First-principles data

PBEsol predicts that antimony at the selenium position (Sb_Se) in ordered Cd0.5Zn0.5S0.75Se0.25 in P2, no. 3 (1 in 4) (remark: doubtful: the moment doesn't fit the electron count, so bands are partly filled on this k-mesh) has a net spin moment of the cell of 0.711 μB and a largest spin moment on one atom of 0.153 μB. r2SCAN+rVV10 gives a neutral nitrogen interstitial (N_i) in magnesium hafnium titanium nitride Mg3HfTi2N6 in C2/m, no. 12 (48-atom cell) a net spin moment of the cell of 1 μB and a largest spin moment on one atom of 0.250 μB. HSEsol gives Ba substituting for Rb (next to 3 Bi and 6 K) in Rb2K4SbBi in P-6m2 (1 in 6) (remark: doubtful) a net spin moment of the cell of 1 μB. N12 gives a neutral vacancy on the barium sublattice (V_Ba) in LiBaOH in P4/nmm, no. 129 (32-atom cell) (remark: doubtful: the moment doesn't fit the electron count, so bands are partly filled on this k-mesh) a net spin moment of the cell of 1.778 μB and a largest spin moment on one atom of 0.201 μB. PBEsol predicts that gold at the mercury position (Au_Hg) (site 3 of 3) in Hg3Zn3SeTe5 in Pm, no. 6 (1 in 6) (remark: doubtful: the moment doesn't fit the electron count, so bands are partly filled on this k-mesh) has a net spin moment of the cell of 0.505 μB and a largest spin moment on one atom of 0.063 μB. PBEsol gives a neutral vacancy on the scandium sublattice (V_Sc) (site 2 of 4) in ordered Sc0.875Al0.125N in Pmmm, no. 47 (32-atom cell) (remark: doubtful) a net spin moment of the cell of 0.229 μB and a largest spin moment on one atom of 0.051 μB. LDA gives Ca substituting for Sc in ScCrS3 in R-3 (1 in 6) a net spin moment of the cell of 17 μB and a largest spin moment on one atom of 2.794 μB. r2SCAN+D3(BJ) predicts that molybdenum at the vanadium position (Mo_V) (site 2 of 3) in V5S8 (pentavanadium octasulfide) in C2/m, no. 12 (1 in 10) (remark: doubtful: the cells may be in different spin or electronic states, so their differences needn't come from the stated change) has a net spin moment of the cell of 13 μB.